PBEsol gives Co3Al2 (P4/mmm) (+1.5% biaxial strain in the (001) plane, other dimensions held) a mean distance to the nearest neighbour of 2.454 Å, a shortest distance from Al to its first shell of neighbours of 2.463 Å and a longest distance from Al to its first shell of neighbours of 2.473 Å.